DFT results

Calculations on hexagonal Co5Al [P-62m, hexagonal] with PBEsol yield a vt (polycrystal) of 3.204 km/s and a Debye temperature (elastic) of 484.2 K.

With SevenNet-0 (machine-learned potential), we obtain for rhombohedral Mg3CdPt6Si2 [R3m, rhombohedral] a vt (polycrystal) of 1.522 km/s and a Debye temperature (elastic) of 201.7 K.